{"compound": "Hf2Ni2Sn", "space_group": "P4/mbm", "system": "under uniaxial strain of -1% in the [001] direction", "method": "PBE", "near-Fermi-level density of states (DOS, window half-width ≈ 0.2 eV) [states/eV per atom]": 0.446, "E_strained − E_unstrained [meV per atom]": 0.654, "longitudinal stress in uniaxial tension (+) or compression (−) [GPa]": -1.192}
{"compound": "Hf3Nb3Si2", "space_group": "R32", "method": "r²SCAN", "near-Fermi-level density of states (DOS, window half-width ≈ 0.2 eV) [states/eV per atom]": 1.112}
{"compound": "Si3C2Ge", "space_group": "I-4m2", "method": "PBE", "near-Fermi-level density of states (DOS, window half-width ≈ 0.2 eV) [states/eV per atom]": 0.201}
{"compound": "Co2Pt2TiGe", "space_group": "P-6m2", "method": "PBEsol", "near-Fermi-level density of states (DOS, window half-width ≈ 0.2 eV) [states/eV per atom]": 0.801, "spin polarization near the Fermi level [%]": -15.58, "largest atomic spin magnetic moment [μ_B]": 1.112}
{"compound": "Sr2MoNbO6", "space_group": "P4/mmm", "system": "with the lattice vectors of Sr2MoVO6", "method": "PBEsol+U", "near-Fermi-level density of states (DOS, window half-width ≈ 0.2 eV) [states/eV per atom]": 0.205}
{"compound": "Fe2CoNiB4", "space_group": "Pm", "system": "(001)-plane biaxial strain: -2%", "method": "vdW-DF", "near-Fermi-level density of states (DOS, window half-width ≈ 0.2 eV) [states/eV per atom]": 0.493, "spin polarization near the Fermi level [%]": -53.77, "largest atomic spin magnetic moment [μ_B]": 0.995}
{"compound": "Zr4CBi4", "space_group": "I4/mmm", "method": "SCAN", "near-Fermi-level density of states (DOS, window half-width ≈ 0.2 eV) [states/eV per atom]": 0.814}
{"compound": "Hf2VWMn4", "space_group": "R-3m", "system": "with the lattice vectors of Ti2VWMn4", "method": "r²SCAN", "near-Fermi-level density of states (DOS, window half-width ≈ 0.2 eV) [states/eV per atom]": 0.508}
{"compound": "HfTi3Si4", "space_group": "Pmmm", "method": "PBE", "near-Fermi-level density of states (DOS, window half-width ≈ 0.2 eV) [states/eV per atom]": 0.551}
{"compound": "LiLaAu4Ge4", "space_group": "P4mm", "method": "PBEsol", "near-Fermi-level density of states (DOS, window half-width ≈ 0.2 eV) [states/eV per atom]": 0.423}
{"compound": "α-Sr2VO4", "space_group": "I4/mmm", "system": "(110)-plane biaxial strain: -0.75%", "method": "vdW-DF-cx", "near-Fermi-level density of states (DOS, window half-width ≈ 0.2 eV) [states/eV per atom]": 0.321, "spin polarization near the Fermi level [%]": 82.89, "largest atomic spin magnetic moment [μ_B]": 0.734}
{"compound": "HfTa2N3", "space_group": "P-3m1", "method": "PBEsol", "near-Fermi-level density of states (DOS, window half-width ≈ 0.2 eV) [states/eV per atom]": 0.368}
{"compound": "CdSnO2", "space_group": "P4/nmm", "system": "with the lattice vectors of MgSnO2", "method": "rev-vdW-DF2", "near-Fermi-level density of states (DOS, window half-width ≈ 0.2 eV) [states/eV per atom]": 0.184}
{"compound": "Cu2MgSiO4", "space_group": "P-3m1", "system": "under 6 GPa", "method": "r2SCAN+D4", "remark": "doubtful", "near-Fermi-level density of states (DOS, window half-width ≈ 0.2 eV) [states/eV per atom]": 0.273}
{"compound": "ZrS", "space_group": "P4/nmm", "system": "(100)-plane biaxial strain: +1%", "method": "PBEsol", "near-Fermi-level density of states (DOS, window half-width ≈ 0.2 eV) [states/eV per atom]": 0.601, "Fermi velocity averaged over the Fermi surface [10⁵ m/s]": 5.437, "E_strained − E_unstrained [meV per atom]": 2.022, "mean in-plane stress (negative in compression) [GPa]": 1.489}
{"compound": "TaPtS4", "space_group": "P2/m", "system": "under 1 GPa", "method": "rSCAN", "near-Fermi-level density of states (DOS, window half-width ≈ 0.2 eV) [states/eV per atom]": 0.556}